Compound	Space group	Case	Method	Remark	Result
ScAlN2	Pmc21	neutral Al vacancy, 32-atom cell	GGA-PBEsol	-	total spin moment per cell 1 Bohr magnetons; largest single-site spin moment (m$_{max}$) 0.247 Bohr magnetons
AgCuF$_{6}$(10-10) surface	R-3	4.5 Å film	r²SCAN	-	average nearest-neighbor distance 1.805 angstrom; extent of the slab's atomic coordinates along the surface normal 4.006 angstrom; smallest interatomic separation 1.713 angstrom
CuGa$_{5}$Ti$_{4}$(110) surface	P4/m	4.4 Å film	GGA-PBEsol	-	DOS within ~0.2 eV of E$_{F}$ 1.226 states/eV per atom
C15 TiCo2	Fd-3m	-	r²SCAN	-	DOS within ~0.4 eV of E$_{F}$ 1.293 states/eV per atom
AgMnNaTe$_{2}$	P3m1	-	r²SCAN	not the ground state	lattice parameter a 4.565 angstrom; unit cell dimension c 7.700 angstrom
Ba$_{4}$BiOSb(100) surface	I4mm	7.8 Å film	r²SCAN+D4	-	specific surface energy 0.70 J/m²
HfO$_{8}$W$_{2}$	P-3m1	two-dimensional crystal, 3 layers	HSE06+D3	-	theoretical bandgap 5.25 eV
As$_{4}$Ni$_{2}$Pd$_{2}$TiZr$_{2}$	P1	Se atom occupying an As lattice site (Se$_{As}$) (7-fold site), 1 in 12	HSE	-	theoretical energy gap between occupied and unoccupied states 0.000 eV
ordered In$_{0.2}$Ga$_{0.4}$Al$_{0.4}$P(010) surface	Cm	5.9 Å film	HSE	-	theoretical bandgap 1.22 eV
Al$_{6}$La$_{2}$PtSi$_{4}$	R-3m	Sn atom occupying a Si lattice site (Sn$_{Si}$) (site 1 of 2), 1 in 16	r²SCAN+SOC	doubtful: it includes the strain energy of another functional's geometry	substitution energy 0.56 eV
Au$_{2}$Ge$_{2}$Sr(110) surface	P4/nmm	4.4 Å film	HSE	-	theoretical bandgap 0.00 eV
FeRh$_{4}$	I4/mmm	-	BEEF-vdW	not the ground state	DOS within ~0.2 eV of E$_{F}$ 1.387 states/eV per atom; spin polarization ratio near the Fermi energy 0.71 %; largest single-site spin moment (m$_{max}$) 2.738 Bohr magnetons
CoSi	P21/c	Ir substituting for Co, 1 in 16	HSE	-	DOS within ~0.4 eV of E$_{F}$ 0.104 states/eV per atom
Ca$_{2}$InRh$_{4}$Sb$_{3}$	P-4m2	neutral Sb vacancy (V$_{Sb}$) (5-fold site), 30-atom cell	GGA-PBEsol	-	DOS within ~0.4 eV of E$_{F}$ 0.579 states/eV per atom
CN$_{3}$Nb$_{2}$Ta$_{6}$	P2/m	neutral Ta vacancy (V$_{Ta}$) (site 1 of 3), 24-atom cell	GGA-PBEsol	-	DOS within ~0.4 eV of E$_{F}$ 0.409 states/eV per atom
As$_{3}$Fe$_{2}$Ti$_{3}$Zr	Amm2	-	r²SCAN	-	DOS within ~0.4 eV of E$_{F}$ 0.621 states/eV per atom; spin polarization ratio near the Fermi energy -28.10 %; Hill-averaged shear modulus G$_{H}$ 78.73 GPa; aggregate Young's modulus Y (VRH) 199.6 GPa; largest single-site spin moment (m$_{max}$) 2.319 Bohr magnetons; mixing energy relative to Ti$_{4}$Fe$_{2}$As$_{3}$ and Zr$_{4}$Fe$_{2}$As$_{3}$ in the Amm2 structure -3.530 meV/atom